formula & symmetry & case & method & remark & result \\
\hline
Sc2TiMnSi2 & P-4m2 & - & PBEsol+SOC & - & magnetic moment 0.10 μB/atom \\
Zr2TiSiO8 & Cmm2 & neutral zirconium vacancy (site 2 of 2), simulation box of 48 atoms & HSE06 & doubtful: two programs disagree under PBEsol & net spin moment of the cell 2 μB \\
Ca3SnF2 & Cmcm & neutral F vacancy, 24-atom cell & r²SCAN & - & mean outward shift of the defect site's first shell of neighbours 0.001 Å; largest shift of a host atom 0.026 Å \\
chalcopyrite-type zinc tin antimonide & - & - & SCAN+rVV10 & - & calculated gap between filled and empty levels 0.000 eV \\
HfTi7C2N2 & Pmm2 & P substituting for C (site 2 of 2), 1 in 8 & r²SCAN & - & density of states within about 0.4 eV of the Fermi level 0.528 states/eV per atom \\
CsCl2 & I4/mmm & potassium substitutional on cesium, site fraction 1/10 & LDA & doubtful: it includes the strain energy of another functional's geometry & substitution energy 0.26 eV \\
Mg5CdS6 & C2/m & (010) facet, 5.5-Å-thick slab & LDA & doubtful: it includes the strain energy of another functional's geometry & surface energy 1.22 J/m2 \\
KScSeTe & R3m & (11-20) surface, 4.1 Å film & LDA & - & ionization potential 5.23 eV \\